r2SCAN+rVV10 predicts that a freestanding (101)-oriented ZrO2 thin film 8 cation layers thick, cut from the ferroelectric orthorhombic Pca2_1 phase (polar axis c, with 3 × (O replaced by NH) on each face per 37 Å² cell) (remark: not checked against measurements; includes the effect of the field from its faces' net charge; it may have no barrier to the lower form; only metastable) has a surface excess energy per unit area, averaged over the top and bottom surfaces and referenced to the crystal and free NH3 and H2O at 0 K of 3.397 J m-2, an energy with respect to the bulk monoclinic (P21/c) phase and isolated NH3 and H2O molecules at 0 K of 1017.6 meV per cation and an energy relative to the most stable structure found for this film of 54 meV per cation.
r2SCAN on r2SCAN+rVV10 geometries gives a (111)-cut slab of cubic HfO2 (P-43m) with 5 cationic layers and vacuum on both sides (with 4 H2O taken up on each face per 44 Å² cell) (remark: not checked against measurements; the film left that phase as it relaxed, and what it became depends on the search) a surface excess energy per unit area relative to the parent crystal and gaseous H2O at 0 K, averaged over both sides of -0.558 J m-2 and a formation energy relative to monoclinic P21/c bulk and gas-phase H2O at 0 K of 21.6 meV per cation.